DFT results

compound  space group  functional  remark  K/G  longitudinal speed of sound [km/s]  speed of sound (transverse waves) [km/s]  mean sound speed [km/s]  θ_D [K]  κ_ph,min [W/(m K)]
ordered Hf0.25Zr0.75P  P3m1, No. 156  r²SCAN  metallic, and in good metals electrons carry most of the heat  1.67  6.34  3.66  4.07  457  1.1
Sr3TeO6  R-3  r²SCAN  -  2.62  5.43  2.73  3.06  360  0.95
SiPF  P3m1, No. 156  r2SCAN+rVV10  -  1.42  5.24  3.16  3.49  389  0.90
Na3Th(PO4)(P2O7)  P-1, No. 2  r²SCAN  -  2.56  5.00  2.53  2.84  363  1.0
In2BiP  I-42d  r2SCAN+rVV10  -  2.14  3.64  1.95  2.18  206  0.43
Ti2S3  P21/m  r²SCAN  metallic, and in good metals electrons carry most of the heat  1.52  6.20  3.67  4.07  463  1.1
Sc6RuBi2  P-62m, No. 189  r²SCAN  metallic, and in good metals electrons carry most of the heat  1.88  4.50  2.51  2.79  292  0.65
Co5Al4Si  P4/mmm, No. 123  r²SCAN  metallic, and in good metals electrons carry most of the heat  1.69  7.48  4.30  4.78  637  1.8